PBE+D3(BJ) run on S4SbV (P-6m2), Pb dopant on a Sb site (Pb_Sb), 1 in 4 finished: lattice constant a = 3.389 Å, lattice constant c = 11.39 Å, mean distance from the doped site to its 6 nearest neighbours = 2.673 Å, change in volume per atom = -2.047 %
MS2 run on Cd3SSe2 (P-3m1), Sb dopant on a S site (Sb_S), 1 in 4 (remark: doubtful: it includes the strain energy of another functional's geometry) finished: substitution energy = 2.10 eV